ordered Sn0.4Ge0.6 in C2/m; LDA; density of electronic states g(E) within roughly 0.4 eV on either side of the Fermi level 0.108 states/eV per atom
Ga7As5Sb2 in P1, neutral gallium-on-antimony antisite defect (site 1 of 2), 28-atom supercell; r2SCAN; average outward breathing displacement of the defect's nearest neighbours -0.144 Å; max. displacement of host atoms 0.174 Å